The band of the antisymmetric Ru-C stretch of CH bonded to two C and Ru (mixed with the skeletal bend at CH bonded to two C and Ru; the higher in wavenumber of 2 such; one mode per cell) at the reacting site after the step RuCp2 → C10H9Ru* + H* (RuCp2 dissociates at a C-H bond of a ring) on Ru(0001), with a quarter layer of O in hcp hollows (2×2) (1.0 nm² cell) was studied in rev-vdW-DF2 (remark: such values missed their lab check in r2SCAN+rVV10; the product may have lower forms), where its harmonic normal-mode frequency equals 452 1/cm.

The band of the scissor of GeH2 bonded to Ge and Si (one mode per cell) at the reacting site after the step Ge2H6(g) → Ge2H5* + H* (at the two atoms of one dimer (bare Si and bare Si)) on Si(001)-(2×1):H surface (termination intact outside the sites involved) (2.4 nm² cell) was studied in DFT-PBEsol (remark: the product may have lower forms), where its harmonic normal-mode frequency equals 819 1/cm.

Within r2SCAN+rVV10, the band of the O-H stretch of hydrogen-bonded OH2 bonded to Y (one mode per cell) at the reacting site before the step Y-O-H* + HfCl4 → Y-O-HfCl3* + HCl (earlier: YCp3 binds at O-H and loses Cp as CpH, then H2O replaces the grafted group's Cp with OH, releasing CpH (twice)) on α-cristobalite SiO2(101) surface with 4.9 single silanol groups per nm² (1.6 nm² cell) (remark: such values missed their lab check in r2SCAN+rVV10; one OH had gained or lost an atom beforehand, which the equation doesn't show; noisy force constants) is found to have a harmonic normal-mode frequency of 3245 1/cm and an ω_harm (D in place of H) of 2360 1/cm.

Within RPBE at r2SCAN's lattice, a defect pair of Na substituting for Cd and Ag substituting for Cd in zinc-blende cadmium telluride (charge 0, Cs symmetry, local vibrational mode: the 3rd highest of 4 found about its light atoms) (remark: may lie within the host's longitudinal optical band) is found to have a harmonic vibrational frequency (64-site supercell, single k-point) of 169 1/cm.

Within rev-vdW-DF2, the band of the C-H stretch of CH bonded to two C and two W (mixed with the C-H stretch of CH bonded to two C and W; one mode per cell) at the reacting site after the step aniline → NHPh* + H* (aniline dissociates at a bond to H) on W(110) (clean) (1.1 nm² cell) (remark: such values missed their lab check in r2SCAN+rVV10; the product may have lower forms) is found to have a harmonic normal-mode frequency of 2986 1/cm.

The band of the Ga-O stretch of OH bonded to Ga (mixed with the bend of OH bonded to two Zn; the lower in wavenumber of 2 such; 2 modes per cell) at the reacting site before the step O-H* + MoO2Cl2 → O-MoO2Cl* + HCl on amorphous InGaZnO4 with 6.9 OH per nm² (1.2 nm² cell) was studied in r2SCAN+rVV10 (remark: such values missed their lab check in r2SCAN+rVV10; one small patch, and a learned potential made the glass), where its intensity-weighted mean harmonic frequency equals 618 1/cm and its ω_harm (D in place of H) equals 523 1/cm.

The band of the umbrella of CH3 bonded to Al (the lower in wavenumber of 2 such; one mode per cell) at the reacting site after the step O-SiMe3* + Al2Me6 → O-Al2Me5* + SiMe4 (earlier: SiMe3(NMe2) binds at O-H and loses NMe2 as HNMe2) on surface-hydroxylated α-Al2O3(0001) with bridge-bonded OH at an areal density of 15.3 nm⁻² (1.4 nm² cell) was studied in rev-vdW-DF2 (remark: such values missed their lab check in r2SCAN+rVV10; the product may have lower forms), where its harmonic normal-mode frequency equals 1085 1/cm.

Interstitial P in zinc-blende InP [F-43m] (charge +1, Cs symmetry, local vibrational mode: the 2nd highest of 7 found about its light atoms) was studied in PBEsol at r2SCAN's lattice, where its harmonic vibrational frequency (64-site supercell, single k-point) equals 381 1/cm.

Within DFT-PBEsol, the band of the less bonded N-H stretch of hydrogen-bonded NH2 bonded to Al (one mode per cell) at the reacting site after the step N-H* + HfCl4 → N-HfCl3* + HCl on AlN(10-10), with one NH2 on each top Al and one H on each top N (0.9 nm² cell) (remark: the product may have lower forms) is found to have a harmonic normal-mode frequency of 3479 1/cm.

The band of the antisymmetric C-H stretch of CH3 bonded to N (2 modes per cell) at the reacting site after the step SiMe3(NMe2) → SiMe3* + NMe2* on Mo(110) (clean) (1.1 nm² cell) was studied in rev-vdW-DF2 (remark: such values missed their lab check in r2SCAN+rVV10; the product may have lower forms), where its intensity-weighted mean harmonic frequency equals 2926 1/cm.

Within RPBE, a defect pair of substitutional C and substitutional Al in germanium-I (at the measured lattice, charge -1, C3v symmetry, local vibrational mode: the 2nd highest of 4, 2-fold degenerate) is found to have a harmonic vibrational frequency (64-site supercell, single k-point) of 528 1/cm.

A defect pair of a H interstitial defect and a W vacancy in 2H-tungsten diselenide (2H polytype, at the measured lattice, charge -2, Cs but nearly C2v symmetry, local vibrational mode: the highest of 3) was studied in RPBE, where its mode frequency (harmonic) equals 1230 1/cm.

The band of the Si-N stretch of NH2 bonded to Si (mixed with the motion of the slab's own bonds; the higher in wavenumber of 2 such; 3 modes per cell) at the reacting site after the step Ru(dmbd)(CO)3 → Ru(dmbd)(CO)2* + CO (dmbd = 2,3-dimethylbutadiene) on β-Si3N4(0001) functionalized with NH2 at 6.0/nm² and NH at 6.0/nm² (1.5 nm² cell) was studied in r2SCAN+rVV10 (remark: such values missed their lab check in r2SCAN+rVV10; the product may have lower forms), where its intensity-weighted mean harmonic frequency equals 877 1/cm and its ω_harm (D in place of H) equals 827 1/cm.

Within DFT (r2SCAN), a defect pair of the N self-interstitial and B substituting for Ga in wurtzite gallium nitride (charge +2, Cs symmetry, local vibrational mode: the 7th highest of 11, mostly of atoms other than the defect's N and B, in a phonon gap) (remark: its lab check passed, but had no case like this) is found to have a mode frequency (harmonic) of 519 1/cm, a harmonic vibrational frequency with the defect's ¹¹B replaced by ¹⁰B of 520 1/cm and a harmonic wavenumber after ¹⁴N → ¹⁵N isotope substitution at an N site 1.47 Å from the defect B atom of 510 1/cm.

Within rev-vdW-DF2, the band of the umbrella of CH3 bonded to S (one mode per cell) at the reacting site after the step OH* + MeSO3H → O3SMe* + H2O on hydroxylated (-111) face of monoclinic-phase HfO2 with singly coordinated OH at 2.3 nm⁻² and bridging OH at 2.3 nm⁻² (1.3 nm² cell) (remark: such values missed their lab check in r2SCAN+rVV10; the product may have lower forms) is found to have a harmonic normal-mode frequency of 1301 1/cm.

A defect pair of a H interstitial defect and N substituting for O in α-tin monoxide (charge 0, C1 but nearly Cs symmetry, local vibrational mode: the 4th highest of 4, mainly a stretch of Sn-N) was studied in DFT (r2SCAN) (remark: its lab check passed, but had no case like this; may lie within the host's longitudinal optical band), where its mode frequency (harmonic) equals 546 1/cm and its harmonic vibrational frequency with the defect's ¹⁴N replaced by ¹⁵N equals 541 1/cm.

Interstitial H next to interstitial H in ZnTe [F-43m] (charge 0, nearly D2d symmetry, local vibrational mode: the highest of 4, mainly a stretch of H-H) was studied in PBEsol at r2SCAN's lattice, where its harmonic vibrational frequency (64-site supercell, single k-point) equals 3933 1/cm.